Calculated properties

| formula | symmetry | case | theory | remark | result | measured |
|---|---|---|---|---|---|---|
| ferroelectric NaNO2 | - | -1.6% axial strain in the [001] direction | DFT (PBEsol) | - | low-frequency dielectric constant 5.0 | unstrained NaNO2 (Imm2): static permittivity 8 |
| Ba2BiTaO6 | No. 123 | - | DFT (PBE) | doubtful: it includes the strain energy of another functional's geometry | formation energy per atom -2.45 eV atom⁻¹ | - |
| CuBiSeCl2 | No. 63 | +0.8% isotropic strain within the (001) plane | r2SCAN+D3(BJ) | - | atomic volume 22.9 A^3/atom | - |
| B1 TiC | - | - | AM05 | without LO-TO splitting | highest Γ-point phonon frequency 544 cm-1 | - |